Calculated properties

GGA-PBE gives Sb2Ga2Se4TeS [Pm] (remark: doubtful: it includes the strain energy of another functional's geometry) a SbGaSe<sub>2</sub>Te–SbGaSe<sub>2</sub>S mixing energy (Pm endmembers as reference) of 17.10 meV per atom.